First-principles data

r2SCAN+rVV10 gives Mg3MnSe4 (Pmn21) an electron DOS mass m$_{de}$ of 0.27 m₀, a CB effective density of states at room temperature of 3.5e+18 cm^-3, an energy separation to the next conduction band of the same spin of 0.23 eV, a hole effective mass m$_h$* of 2.9 m₀, a m$_h$* (DOS) of 3.6 m₀ and a N$_V$ (300 K) of 1.7e+20 cm^-3.